Calculations on the reaction [C4H9S]* + ZnEt2 → Et* + [C4H9S]ZnEt (ZnEt2 = diethylzinc) at a full inhibitor layer of butanethiol (bound by BuSH + OH* → C4H9S* + H2O; 3.3 per nm²), less one molecule per cell, on amorphous HfO₂ with 6.7×10¹⁴ OH/cm² (1.19 nm² cell) with r2SCAN+rVV10 (remark: one patch of a glass that a learned potential made) yield a Bader charge of the reacting Hf atom at the transition state of 2.68 e, a Bader charge of the reacting S atom at the transition state of -0.64 e, a Bader charge of the reacting Zn atom at the transition state of 0.85 e and a Bader charge of the reacting C atom at the transition state of -0.51 e.

With r2SCAN+rVV10, we obtain for the reaction Hf(MeCp)2Me(OMe) → Hf(MeCp)2Me* + OMe* (Hf(MeCp)2Me(OMe) = methoxo(methyl)bis(methylcyclopentadienyl)hafnium) on clean NiAl (110) facet (0.92 nm² cell) (remark: crowded by its periodic images) a Bader charge of the reacting Hf atom at the transition state of 2.05 e and a Bader charge of the reacting O atom at the transition state of -1.38 e.

Calculations on the reaction Hf(NMe2)4 → Hf(NMe2)3* + NMe2* (Hf(NMe2)4 = tetrakis(dimethylamido)hafnium) on Ru(101̄0) (clean surface) (0.92 nm² cell) with r2SCAN+rVV10 (remark: crowded by its periodic images; r2SCAN+rVV10's magnetism here may be an artefact) yield a Bader charge of the reacting Hf atom at the transition state of 2.13 e and a Bader charge of the reacting N atom at the transition state of -1.07 e.

Calculations on the reaction HfI4 → HfI3* + I* at a full inhibitor layer of aniline (bound by aniline → C6H6N* + ½ H2; 2.7 per nm²) on W(110) (clean surface) (1.48 nm² cell) with r2SCAN+rVV10 yield a Bader charge of the reacting Hf atom at the transition state of 2.14 e and a Bader charge of the reacting I atom at the transition state of -0.56 e.